{"formula": "IrCo5", "sg": "No. 38", "case": "under an applied pressure of 6 GPa", "xc": "PBE", "magnetic moment per atom [μB per atom]": 1.34}